Computed values

OH-terminated amorphous SiO2 (4.1 OH nm⁻²), reaction W(CO)6 → W(CO)5* + CO, cell footprint 1.45 nm² by optB88-vdW//r2SCAN+rVV10 (remark: not checked against measurements; one patch of a glass that a learned potential made; the slab has a lower form) => reaction energy (from the separated reactants to the adsorbed products) 0.05 eV, reaction energy (from the separated reactants to the separated products) 0.19 eV, desorption energy of the gaseous product 0.13 eV
free beryllium atom, lowest-lying state identified in unrestricted calculations by scalar-relativistic r2SCAN => net number of unpaired spins 0.00, highest occupied orbital energy -5.75 eV
molybdenum nitride MoN in Pnma, orthorhombic, W replacing Mo by r²SCAN (remark: not checked against measurements; the perfect host can distort, which makes this less sure) => solution energy (against bulk W and bulk Mo) 0.38 eV
bare Pnma-NiSi(010) (shortest cell edge along b), surface Si atom (bonded to 4 Ni and Si, and to Si of the adsorbate; 0.1 Å above the adsorbate-free surface's top heavy atom) beside reacted SiH4 (split into SiH3 (on Ni and Si) and H (on Si)), adsorbate coverage of 0.89 per nm² by r2SCAN ΔSCF on r2SCAN+rVV10 geometries (remark: its lab check passed, but had no case like this; the thin slab distorts; the surface is metastable, as it has a lower form; other products may be lower) => core-level Si 2p3/2 binding energy (from the Fermi level, calibrated to one measured line) 99.23 eV, core-level Si 2p3/2 binding-energy shift (relative to the substrate's own line) -0.33 eV, initial-state part of the Si 2p3/2 shift (relative to the substrate's own line) -0.27 eV, final-state (screening) part of the Si 2p3/2 shift (relative to the substrate's own line) -0.06 eV
Ga-doped polar orthorhombic Hf0.5Zr0.5O2 (Pca2₁) with Ga on 12.5% of cation sites and charge-compensating vacancies on 3.12% of O sites, (001)-oriented film, ε = -2% (biaxial), one Hf14Zr14Ga4O62 special quasirandom structure, monodomain, x1 along the long cell axis, x3 along P referenced to fluorite by r2SCAN+rVV10 => clamped-ion piezoelectric constant e33 0.49 C/m², internal-strain part of the piezoelectric constant e33 -1.53 C/m², clamped-ion elastic constant C33 457 GPa
bare W(110) surface, reaction HfCp(NMe2)3 → C11H22HfN3* + H* (by C-H scission; HfCp(NMe2)3 = (cyclopentadienyl)tris(dimethylamido)hafnium) at a full inhibitor layer of butyl(dimethylamino)dimethylsilane (bound by SiMe2(nBu)(NMe2) → SiC8H20N* + ½ H2; 2.0 per nm²), less one molecule per cell,, cell footprint 1.48 nm² by optB88-vdW//r2SCAN+rVV10 (remark: not checked against measurements) => reaction energy (from the separated reactants to the adsorbed products) -1.83 eV
fcc Cu (bottom) / fcc Ir (top) interface on (111) planes, energetically best of 3 small realizations, bottom/top, coincidence cell of 13:12 surface cells, strained by ≤ 1.7%, close-packed directions 16° apart, ≈50% of atoms swapped at random between the two planes in contact by PBEsol with spin–orbit coupling + Landauer transport (remark: the same calculation in r2SCAN missed its lab check on sharp joins of pure metals; the mixing is imposed, and needn't be stable) => specific resistance 0.811 fΩ m², mean electron reflection probability (incident from the lower Cu) 41.0 %, mean electron reflection probability (incident from the upper Ir) 65.1 %, Landauer conductance per area 0.6540 ×10¹⁵ S/m²
gas-phase dissociative electron attachment e⁻ + MoO2EtCl → Mo(O)EtCl + O⁻ by B2GP-PLYP-D3(BJ)//ωB97X-D3(BJ) (remark: not checked against measurements; a ground state's spin is unsure) => thermochemical threshold energy at 0 K 5.34 eV
Zn(iPr-amd) adsorbed on Cu(111), iPr-amd: N,N'-diisopropylacetamidinate by rev-vdW-DF2 => shortest bond from adsorbate Zn to surface Cu 2.47 Å, Zn-C bond length within the adsorbate 2.45 Å, longest C-C bond length within the adsorbate 1.53 Å, longest Zn-N bond length within the adsorbate 2.05 Å, longest C-N bond length within the adsorbate 1.45 Å
bare NiAl(110) surface, Si atom (bonded to H and 3 N) of intact adsorbed SiH(NMe2)3, adsorbate coverage of 1.08 per nm² by r2SCAN on r2SCAN+rVV10 geometries (remark: at best metastable, as a reacted form is lower) => Bader charge of Si (ground state) 2.93 e
transition state of the gas-phase ligand exchange Si(CH3)3(N(CH3)2) + BH3 → SiH(CH3)2(N(CH3)2) + BH2CH3, singlet reaction channel by ωB97X-D3(BJ) => B-C distance (forming bond) 1.90 Å, B-C Mayer bond order (forming bond) 0.49
initially bare TiN(100), after adsorbing 16.8 Cl per nm², removal of one surface atom as TiCl4(g), 0.71 nm² cell by rev-vdW-DF2//r2SCAN+rVV10 (remark: not checked against measurements; a rebuilt layer, which a real surface needn't reach; an upper bound; the slab may be too thin) => removal energy (at the easiest site found, with any ligands taken from the surface) 0.38 eV
RuO on Ru(0001) with 7.9 preadsorbed O atoms per nm², 1.02 nm² of surface per periodic cell by RPBE//rev-vdW-DF2 (remark: the same calculation in rev-vdW-DF2 missed its lab check on clean surfaces) => formation energy (against Ru(s), H2O(g) and H2(g)) 2.51 eV, change in adsorption energy from the clean surface (positive if weaker) 1.31 eV
unsupported (110) nanosheet comprising 6 cationic layers of t-HfO2 (P42/nmc), Miller indices referred to a 3.6 × 3.6 × 5.2 Å cell, 1 HCl adsorbed per 26 Å² surface cell on each side by HSE06 on r2SCAN+rVV10 geometries (remark: not checked against measurements; the film left that phase as it relaxed, and what it became depends on the search; sensitive to the arrangement of H; the k-mesh can miss a band edge) => ionisation energy (mean of both faces) 8.38 eV, electron affinity (mean of both faces) 3.21 eV, theoretical band gap (counting any surface states) 5.16 eV
interstitial Cl in amorphous In-Zn oxide (In:Zn = 1:1), at a site where it rests at charge -1 as a chloride ion, with Cl bonded to Zn at 2.51 Å, In at 2.58 Å, Zn at 2.70 Å, In at 2.80 Å, In at 2.89 Å, Fermi level at the conduction band minimum, against ½Cl2 by HISS (remark: a learned potential made the glass; not checked against measurements; one site in one model) => formation energy (charge -1) -1.02 eV
aqueous Si(OH)3-NHBH2 + HF reaction (Si–N cleavage, SiBN cluster model), 3 extra explicit H2O, [etchant] = 1 M, associative pathway by PBE0-D3(BJ)/SMD//B3LYP-D4 (remark: this method missed its lab check; ωB97M-V's Si-N barriers are far below those from measured etch rates) => Gibbs energy barrier at 25 °C (largest rise from the reactants or any minimum reached first) 69.3 kJ/mol, log10 of the Eyring rate per bond in s⁻¹ (25 °C, 1 mol/L of etchant) 0.7